Computed values

TPSS gives tetragonal Ag2BaAs2 (space group I4/mmm) a density of states N(E) averaged over approximately EF ± 0.2 eV of 0.397 states/eV per atom. PBEsol+D3(BJ) predicts that trigonal AgRbSiBr6 (space group P312) has a formation enthalpy of -1.02 eV per atom. r²SCAN gives rhombohedral AlRuBi2O6 (space group R-3m) an average volume per atom of 12.0 Å3/atom. HSE06 gives tetragonal IrRhSrGe2 (space group I-4m2) a computed band gap of 0.00 eV. PET-OMat-S (machine-learned potential) gives Co2FeSi (space group Fm-3m) (+3% uniaxial strain along [111]) an average volume per atom of 11.3 Å3/atom. r²SCAN+SOC gives In3Ag2Co2Sb3 (space group P3m1) (-2.4% uniaxial strain along [1-100]) an average volume per atom of 21.2 Å3/atom. LDA gives Ag9Cu (space group Pmmm) (remark: doubtful: it includes the strain energy of another functional's geometry) a formation enthalpy of 0.07 eV per atom. MS-B86bl predicts that orthorhombic Al3Zr2 (space group Fdd2) (-3% equibiaxial strain in (001)) has a density of states N(E) averaged over approximately EF ± 0.2 eV of 0.513 states/eV per atom, an elastic strain energy of 26.31 meV per atom and an average of the two in-plane principal stresses (tension taken as positive) of -7.825 GPa.